First-principles data

Formula	Symmetry	System	Method	Remark	Result	expt.
cinnabar CdTe	P3121	on the lattice of HgTe	PET-MAD-S 1.6 (machine-learned potential)	doubtful	C44 16.39 GPa; Poisson's ratio ν$_H$ in the Hill approximation 0.305; longitudinal sound speed in the polycrystalline material 2.999 km s⁻¹; aggregate shear-wave velocity V$_S$ 1.587 km s⁻¹; elastic Debye temperature θ$_D$ 164.2 K	unstrained CdTe (cubic, F-43m): Debye temperature 160 K; unstrained CdTe (zincblende, F-43m): Poisson's ratio 0.41, longitudinal speed of sound 3.35 km/s, transverse speed of sound 1.7 km/s (300 K)
GeSi$_4$C$_4$Sn	P3m1, No. 156	-	PET-OMat-S (machine-learned potential)	-	C44 75.15 GPa	-
ordered Cd$_{0.5}$Zn$_{0.5}$O	P3m1, No. 156	-	PBE	-	C44 20.91 GPa; Poisson's ratio ν$_H$ in the Hill approximation 0.383; longitudinal sound speed in the polycrystalline material 4.801 km s⁻¹; aggregate shear-wave velocity V$_S$ 2.090 km s⁻¹; elastic Debye temperature θ$_D$ 288.3 K	-
Na3SbS3	R3c	-	PET-OMAD-S (machine-learned potential)	-	C44 17.30 GPa; Poisson's ratio ν$_H$ in the Hill approximation 0.246; longitudinal sound speed in the polycrystalline material 3.964 km s⁻¹; aggregate shear-wave velocity V$_S$ 2.300 km s⁻¹; elastic Debye temperature θ$_D$ 269.3 K	-
Al2NP	P-4m2	-	PBE	-	C44 86.48 GPa; Poisson's ratio ν$_H$ in the Hill approximation 0.275; empirically estimated Vickers hardness 9.468 GPa; longitudinal sound speed in the polycrystalline material 8.606 km s⁻¹; aggregate shear-wave velocity V$_S$ 4.797 km s⁻¹; elastic Debye temperature θ$_D$ 643.7 K	-
ordered InP$_{0.8}$As$_{0.2}$	R3m, No. 160	-	SevenNet-l3i5+D3(BJ) (machine-learned potential)	-	C44 30.82 GPa	-
ordered AlSb$_{0.25}$As$_{0.75}$	P-43m, No. 215	-	PBEsol	-	C44 46.37 GPa	-
LiNa$_2$SbI$_6$	P4/m, No. 83	-	SevenNet-l3i5+D3(BJ) (machine-learned potential)	-	C44 4.54 GPa; Poisson's ratio ν$_H$ in the Hill approximation 0.349; longitudinal sound speed in the polycrystalline material 2.533 km s⁻¹; aggregate shear-wave velocity V$_S$ 1.220 km s⁻¹; elastic Debye temperature θ$_D$ 122.9 K	-